DFT results

At the PET-OMAD-S (machine-learned potential) level, Cd2Sn2STe3 (P4/mmm) shows a volume of 27.0 Å³ per atom. According to MS-PBEl, Au2Ag3 (P2/m) has a volume of 17.1 Å³ per atom. According to HSE06, Zn2CdO3 (Cmc2_1) has a volume of 13.2 Å³ per atom. At the PET-OMat-S (machine-learned potential) level, Tl2SCl4Br2 (I4/mmm) shows a volume of 29.3 Å³ per atom.